DFT results

When interstitial N in wurtzite GaN [P63mc] (charge +2, spin 1/2, about C1 symmetry, nucleus: Ga with 4 N at 1.92 to 1.95 Å, 5.38 Å from the atom with the most spin) is calculated with PBEsol on HSE06 geometries (remark: the isotropic part lacks core polarization), the isotropic ⁶⁹Ga hyperfine coupling a is 15.0 MHz and the axial ⁶⁹Ga hyperfine coupling b (A∥ = a + 2b) is 1.76 MHz.
We ran HSE on a Zn vacancy neighboring a Hf-for-In substitution in indium gallium zinc oxide InGaZnO4 [P2/m, No. 10] (Ga and Zn ordered in rows, charge 0, spin 1/2, on the In site with 6 O at a mean 2.19 Å, about C1 symmetry, nucleus: Ga with 5 O at 1.87 to 2.18 Å, 1.89 Å from the atom with the most spin) (remark: this charge is never the stable one; the isotropic part lacks core polarization) and found that its isotropic ⁶⁹Ga hyperfine coupling a is -98.1 MHz and its axial ⁶⁹Ga hyperfine coupling b (A∥ = a + 2b) is -1.08 MHz.